formula & symmetry & case & functional & remark & result & experiment \\
\hline
Hg5CdSe3Te3 & P3m1, No. 156 & - & PBEsol & without LO-TO splitting & maximum zone-center phonon frequency (no LO-TO splitting) 168 cm^-1 & - \\
Ag3Sc2 & I4/mmm, No. 139 & - & HISS & - & DOS within ~0.2 eV of E_F 0.392 states/eV per atom & - \\
rock salt CaO & - & shear strain of +3% between the [110] and [001] directions & optB86b-vdW & - & calculated bandgap energy 3.6 eV & unstrained CaO (Fm-3m): band gap 7.0 eV \\
Ti3S3Se2Te & R3, No. 146 & uniaxial [0001] strain of +3.6%, laterally clamped & AM05 & - & DOS within ~0.2 eV of E_F 0.350 states/eV per atom & - \\
GaInRbCsO4 & I-4, No. 82 & P = 9 GPa & vdW-DF3-opt2 & - & calculated bandgap energy 2.6 eV & - \\
Sn6Si3Ge & R3m, No. 160 & - & N12 & - & volume 29 Å³/atom & - \\
LiYCaS3 & C2/m, No. 12 & - & r2SCAN+rVV10 & - & volume 21 Å³/atom & - \\
CoCu4 & C2/m & - & r²SCAN & - & volume 11 Å³/atom & - \\